First-principles data

Calculations on the reaction HfCl4 → HfCl3* + Cl* at a full inhibitor layer of trimethoxy(propyl)silane (bound by Si(nPr)(OMe)3 → SiC5H13O2* + CH3O*; 1.7 per nm²) on clean TiN(100) surface (1.78 nm² supercell) with optB88-vdW//r2SCAN+rVV10 (remark: not checked against measurements) yield a ΔE_rxn (separated reactants → adsorbed products) of -2.35 eV.

Calculations on gaseous Ru(CO)3(PF3) (name: tricarbonyl(trifluorophosphine)ruthenium) with ωB97M-V without VV10//ωB97X-D3(BJ) (remark: not checked against measurements) yield an electronic contribution to the mean static polarizability of 16.2 Å^3.

With rev-vdW-DF2, we obtain for the reaction Hf(N(CH3)2)2(NH2)* → Hf(N(CH3)2)(NH2)* + N(CH3)2* on Hf/N-terminated HfN(100) (remark: the program warned about an electronic state) a Hf-N bond length in the transition state (breaking bond) of 3.44 Å, a ν‡ (magnitude of the imaginary frequency, fixed slab) of 127 cm-1, a net charge on the adsorbate at the saddle point (Bader partitioning) of -0.86 e and a ΔE_ZPE‡ for the forward reaction of -0.05 eV.

Calculations on an isolated pair of neutral Ge and Sb atoms (lowest electronic state found) with scalar-relativistic r2SCAN yield an ε_HOMO(R = 0.3 Å) of -2.31 eV, an ε_HOMO(R = 0.35 Å) of -2.32 eV, an ε_HOMO(R = 0.4 Å) of -1.19 eV, an ε_HOMO(R = 0.45 Å) of -2.51 eV, an ε_HOMO(R = 0.5 Å) of -2.34 eV and an ε_HOMO(R = 0.6 Å) of -2.38 eV.

With rev-vdW-DF2, we obtain for the reaction SiI3N(CH3)2* → SiI2N(CH3)2* + I* on Si-terminated hexagonal MoSi2(10-11) (remark: not checked against measurements; the surface itself rearranges) a reaction energy with each species adsorbed separately of -1.63 eV.

Calculations on the gas-phase reaction SiH3(NCO) → SiH2 + HNCO with ωB97M(2)//PBE0-D3(BJ) (remark: not checked against measurements) yield an enthalpy of activation at 298 K (one step) of 335.8 kJ mol⁻¹.

With r2SCAN + Boltzmann transport with a constant mean free path, we obtain for Lu₂Pd₂In (P4/mbm) (r2SCAN-relaxed structure) (remark: this method missed its lab check; the bands' parts of the mean Hall coefficient nearly cancel, so unequal scattering could change even its sign) a 295 K ordinary Hall coeff. (low field, B along a, − for electrons, + for holes) of -1.27 ×10⁻¹⁰ m³/C, an ordinary weak-field Hall coefficient at 295 K with the field along the c axis (negative for electron-like carriers) of -2.40 ×10⁻¹⁰ m³/C and an orientationally averaged weak-field ordinary Hall coefficient at 295 K of -1.65 ×10⁻¹⁰ m³/C.

With r2SCAN+rVV10, we obtain for tetrakis(dimethylamido)hafnium adsorbed on a full inhibitor layer of ethanethiol (bound by EtSH → C2H5S* + ½ H2; 6.1 per nm²), less one molecule per cell, on bare Cu(111) slab (1.48 nm² supercell) a closest approach of the molecule's H to any inhibitor S atom of 2.83 Å, a z(Hf, precursor) − z(top heavy atom, undisturbed layer) of 2.7 Å and a net Bader charge of the adsorbed molecule of -0.01 e.

With r2SCAN+rVV10, we obtain for an R-stacked bilayer of trigonal prismatic MoSe₂ with the top-layer anions directly above the bottom-layer metal atoms (notation starts at the bottom, capitals mark anions, charge added by symmetric dual gating, carriers thermalized at 300 K, structure kept fixed, step is the potential change from the lower vacuum to the upper, each extrapolated to the plane centered between the outermost atoms) (remark: this method missed its lab check) an electrostatic potential jump at a sheet electron density of 3×10¹³ cm⁻² of -15.7 mV.

With LAK, we obtain for LuNi₄P₂ (P4₂/mnm) (r2SCAN-relaxed structure) a ballistic-limit conductance per cross-sectional area, current crossing the (001) plane of 0.521 ×10¹⁵ S/m², a ballistic-limit conductance per cross-sectional area, current crossing the (100) plane of 0.401 ×10¹⁵ S/m², a ballistic-limit conductance per cross-sectional area, current crossing the (110) plane of 0.425 ×10¹⁵ S/m², a ballistic-limit conductance per cross-sectional area, current crossing the (101) plane of 0.505 ×10¹⁵ S/m² and a ballistic-limit conductance per cross-sectional area, current crossing the (111) plane of 0.489 ×10¹⁵ S/m².

With r2SCAN+rVV10, we obtain for the removal of one surface atom as H2O(g) on rearranged m-HfO₂(001) slab with HF adsorbed on the bare surface at an areal density of 17.1 nm⁻² (1.05 nm² surface cell) (remark: not checked against measurements; a rebuilt layer, which a real surface needn't reach; an upper bound) an E_removal (easiest site found, any ligands from the surface) of 0.82 eV.

With ωB97M(2)//PBE0-D3(BJ), we obtain for the gas-phase reaction InMe2Ph → InMe2 + Ph (remark: not checked against measurements) a bond dissociation enthalpy at 298 K of 318.9 kJ mol⁻¹.

With rev-vdW-DF2, we obtain for N_S in free-standing monolayer 1T-PtS₂ (remark: not checked against measurements) a zero-charge formation energy from gaseous N₂ and α-S of 2.98 eV.

Calculations on HfI4 adsorbed on a full inhibitor layer of trimethoxy(propyl)silane (bound by Si(nPr)(OMe)3 → SiC5H13O2* + CH2O* + ½ H2; 2.0 per nm²), less one molecule per cell, on bare W(110) slab (1.48 nm² supercell) with r2SCAN+rVV10 (remark: not checked against measurements; the reference layer relaxed to a lower form) yield a non-dissociative adsorption energy (negative if bound) of -4.64 eV.

Calculations on pyridine adsorbed on Cu₂O(100) with 5.6 bridging OH/nm² (model of native copper oxide) (1.43 nm² supercell) with transition-state theory on r2SCAN+rVV10 (remark: not checked against measurements) yield an Arrhenius activation energy for molecular desorption (250 °C) of 0.66 eV, a log10 A (s⁻¹), molecular desorption, 250 °C of 16.2, a log10 of the molecular desorption rate constant in s⁻¹ at 150 °C of 8.3, a log10 of the molecular desorption rate constant in s⁻¹ at 250 °C of 9.9, a log10 of the molecular desorption rate constant in s⁻¹ at 350 °C of 10.9 and a log10 of the molecular desorption rate constant in s⁻¹ at 450 °C of 11.6.

With RPBE//rev-vdW-DF2, we obtain for MoCl₂(a) → MoCl(a) + Cl(a) on the Mo(110) surface with a preadsorbed iodine density of 6.2 atoms/nm² (surface cell area 1.12 nm²) (remark: this method puts whole depositions too far uphill) a reaction energy with each species adsorbed separately of -0.37 eV.

Calculations on the reaction Si-H* + Hf(NMe2)4 → Si-Hf(NMe2)3* + HNMe2 (ligand exchange on a hydrogen-ended surface) on hydrogen-terminated (100) surface of Si₀.₅Ge₀.₅ (2×1 reconstruction, one H per dimer atom) (1.22 nm² surface cell) with transition-state theory on HSE06-D3(BJ)//r2SCAN+rVV10 (remark: not checked against measurements; a lower path may exist; one random arrangement of the alloy) yield a log10 k_ads→TS (k in s⁻¹) at 100 °C of 6.1, a log10 k_ads→TS (k in s⁻¹) at 200 °C of 7.5, a log10 k_ads→TS (k in s⁻¹) at 300 °C of 8.5 and a log10 k_ads→TS (k in s⁻¹) at 400 °C of 9.1.

Calculations on the CaBr⁻ + Br dissociation channel of electron attachment to an isolated CaBr₂ molecule with ωB97M-V//ωB97X-D3(BJ) (remark: not checked against measurements) yield a reaction threshold energy from thermochemistry at 0 K of 3.07 eV.

With LDA, we obtain for wurtzite GaN alloyed with Sc at 8.33% of the cation sites ((0001) layer under equibiaxial strain of +2%, one Ga₄₄Sc₄N₄₈ special quasi-random cell, domain-wall-free polarity inversion through the h-BN-like layered structure) (remark: not checked against measurements) a ΔE_sw (switching barrier) of 408.8 meV per formula unit and an end-point energy difference of the switching path (final minus initial) at fixed dopant arrangement of 0.0 meV per formula unit.

With LAK on r2SCAN geometries, we obtain for a metal with a share of the trapped electrons at an O vacancy holding one H (charge -1; with two electrons trapped on metals) in amorphous In-Ga-Zn oxide (In:Ga:Zn = 4:2:3) (remark: such values missed their lab check, which had only other elements; a learned potential made the glass; most sites may ionize in a larger cell; some sites include a lasting rearrangement of the glass; most sites are probably less stable than at charge +1) an absolute value of C_Q(¹¹⁵In), averaged over the 7 sites with 4-fold oxygen coordination of 244 MHz.

With r2SCAN+rVV10, we obtain for the reaction 2 Sb (top layer) → Sb2(g) + a dimer vacancy (desorption of a group V dimer) at the two atoms of one dimer (bare Sb and bare Sb) on clean Ge(001)-(2×1) surface (2.56 nm² surface cell) a zero-point vibrational energy (ZPVE) correction to the reaction energy for forming the separated products of -0.08 eV.

Calculations on the reaction Si-O + H2 → Si-H + H-O of one molecule with one Si-O bond in porous organosilicate glass (SiCOH) with a CH3:Si ratio of 2:3 (Si₂₇C₁₈O₄₅H₅₄ model) (transition state for one representative 1.62 Å bond, attacked Si coordinated to 3 O and 1 C, leaving O coordinated to 2 Si at 139° to that bond) with r2SCAN+rVV10 (remark: the glass is a bond-switching model) yield a net charge on the attacked Si by Bader partitioning of 3.07 e, a QTAIM charge of the leaving O atom of -1.54 e, a q_Bader(attacking H of the molecule) of -0.64 e and a net Bader charge on the transferring H of 0.60 e.

Calculations on the gas-phase reaction SiMeCl3 + H2O → SiMeCl2(OH) + HCl with r2SCAN-D4//PBE0-D3(BJ) yield a reaction enthalpy ΔH_r at T = 298 K of -17.7 kJ mol⁻¹.

With HSE06, we obtain for the Ca–vacancy complex (Ca_In–V_In) in bixbyite indium(III) oxide (Ia3̄) (lowest-energy structure on the migration pathway) (remark: the pair may not be bound; a rival form or path lies close; not checked against measurements) a minimum eigenvalue of the elastic dipole tensor P(q = -4), electron chemical potential at the VBM (positive for a defect that expands the host) of 15.8 eV, an elastic dipole tensor, middle principal component, q = -4, E_F at VBM, positive if the defect expands the lattice of 17.5 eV and an elastic dipole tensor, max. principal value (q = -4, E_F at VBM, > 0 for expansion) of 24.0 eV.

Calculations on B on Mg's site next to B on Mg's site in MgO (Fm-3m) (charge 0, C2 symmetry, local vibrational mode: the 5th highest of 6) with r2SCAN (remark: its lab check passed, but had no case like this; the structure may be metastable in r2SCAN; may lie within the host's longitudinal optical band) yield a harmonic frequency shift Δω of the defect with a ¹⁰B–¹⁰B pair relative to ¹¹B–¹¹B of 17.4 cm-1.

With transition-state theory on HSE06-D3(BJ)//r2SCAN+rVV10, we obtain for the reaction O-H* + Ta(NMe2)5 → O-Ta(NMe2)4* + HNMe2 (Ta(NMe2)5 = pentakis(dimethylamido)tantalum) on methyl-terminated amorphous SiO₂ with residual OH (2.8 Si-CH₃ and 1.4 OH per nm²), a model of SiOCH (surface cell area 1.45 nm², p = 10 Pa) (remark: r2SCAN+rVV10 missed its lab check on sticking probabilities; one patch of a glass that a learned potential made; the slab may have a lower form) a log10 of the backward rate constant (s⁻¹) at 250 °C of 8.6 and a log10 of the reaction probability at 250 °C of 0.0.

With PBEsol + non-self-consistent spin-orbit coupling on rescaled r2SCAN geometries, we obtain for a freestanding 1.85 nm (100) film of elemental silver (Fm3̄m) (9 ML, T = 300 K, I ∥ [001]) (remark: not checked against measurements) a ballistic conductance per unit width for a Fermi level shift of -0.2 eV of 19.1 G₀/nm, a ballistic conductance per unit width for a Fermi level shift of -0.1 eV of 19.0 G₀/nm, a ballistic conductance per unit width for a Fermi level shift of +0.1 eV of 19.9 G₀/nm and a ballistic conductance per unit width for a Fermi level shift of +0.2 eV of 20.5 G₀/nm.

Calculations on wurtzite MgO with 6 Be for Mg in 16 formula units (one quasi-random cell, stress-free) with PBEsol (remark: not checked against measurements; the rock-salt cell is probably only metastable; the rock-salt cell is far from its ideal form; the wurtzite cell's phonons weren't tested) yield an energy relative to the rock-salt phase of -79.8 meV per formula unit.

With HSE06 on r2SCAN geometries, we obtain for an O atom (of a hydroxyl; neighbours In at 2.17 Å (which has 6 O), In at 2.24 Å (6 O), In at 2.28 Å (6 O); H at 0.988 Å; 0.99 Å from the defect) at interstitial H (charge +1; as a hydroxyl; nearest metals In at 2.3 Å, Ga at 2.6 Å, In at 2.6 Å, In at 2.7 Å and Ga at 2.9 Å) in amorphous In-Ga-Zn oxide (In:Ga:Zn = 2:2:1) (remark: such values missed their lab check; a learned potential made the glass) a C_Q (e²qQ/h) of ¹⁷O of -4.31 MHz and an EFG tensor asymmetry of 0.69.

Calculations on the intermediate in the aqueous cleavage of the B-N bond of B(OH)2-NHBH2 (a cluster model of boron nitride) by OH⁻ (3 further explicit waters, etchant at 1 mol/L, associative path; at this point: adduct) with B3LYP-D4/C-PCM yield an interatomic distance r(B-N) for the bond to the departing group of 1.545 Å.

With CCSD(T)//ωB97X-D3(BJ), we obtain for dissociative electron attachment to gas-phase RuH₂F₂ yielding F⁻ and RuH₂F (remark: not checked against measurements; a species has a lower, rearranged form) a reaction threshold energy from thermochemistry at 0 K of 1.57 eV.

Calculations on the surface reaction CH₃C(ads) → CH₃(ads) + C(ads) on Si-terminated IrSi(011) (lattice constants b < a < c) with harmonic transition-state theory on RPBE//rev-vdW-DF2 yield a decadic logarithm of the forward rate coefficient in s⁻¹ at 200 °C of -9.5, a decadic logarithm of the forward rate coefficient in s⁻¹ at 300 °C of -5.6, a decadic logarithm of the forward rate coefficient in s⁻¹ at 400 °C of -2.8 and a log10 of the reverse rate coefficient in s⁻¹ per surface site at 300 °C, for unit coverages of the reacting species of -1.6.